{"formula": "a Ge dangling bond (backed by two Ge and one O) with added Br near the interface of GeO2 on Ge(001)", "case": "0.8 Å into the Ge from interface 1", "xc": "HISS", "remark": "one site in one model; the site was built around H, so may be tight; a lower structure may be missing; not checked against measurements", "bromine binding energy (positive when bound, relative to the free atom) for a charge-conserving reaction at q = 0 [eV]": 1.95, "binding energy Eb with respect to a free Br atom (EF at the Ge VBM, Eb > 0 if bound) [eV]": 1.88, "bromine binding energy referenced to the free atom for a Fermi level in the middle of the germanium band gap (positive when bound) [eV]": 1.95, "E_bind (isolated Br atom reference, EF = E_CBM(Ge), > 0 if bound) [eV]": 1.54}
{"formula": "a Si dangling bond (backed by three N) with added Br near the interface of Si3N4 on the polar faces of GaN", "case": "1.0 Å into the amorphous Si3N4 from interface 2, the N face, (000-1), of GaN against Si3N4", "xc": "HSE06", "remark": "one site in one model; the site was built around H, so may be tight; a lower structure may be missing; the passivant doesn't stay bonded at the defect; the defect moves or rebonds away from this site; a nearby site is lower; a lower state of another sort isn't counted; its rebonding leaves an atom further out short of a bond; not checked against measurements", "binding energy (BE) relative to gas-phase atomic Br (EF − E_VBM = 0 in GaN, positive means bound) [eV]": 2.18}